Nb3V7O20 in Cm, #8, (110) surface plane by r2SCAN → surface energy per unit area 0.87 J/m^2
CsRh28Te4 in P4/mmm, #123 by r2SCAN → ΔHf -0.11 eV atom⁻¹
Rb5Gd2Sc3O10 in Cmcm, #63 by r2SCAN+rVV10 → theoretical band-gap energy 3.75 eV
Rb2SiBr4 in P2_1/m, #11 by r2SCAN → magnetic moment 0.00 μ_B/atom